1. non-crystalline InGaZnO₄, 10 O atoms (those within 4 Å of the defect) at an O vacancy (charge +2; the missing O was bonded to 2 Ga and 1 Zn; nearest metals Ga at 1.6 Å, Zn at 1.9 Å, Zn at 2.5 Å, Ga at 2.8 Å and Zn at 3.1 Å): r2SCAN (remark: not checked against measurements; a learned potential made the glass; includes a lasting rearrangement of the glass; without the cell's charged background, about 0.2 eV higher per unit of positive charge) mean initial-state ΔEB(O 1s) relative to the same atoms with no defect 0.38 eV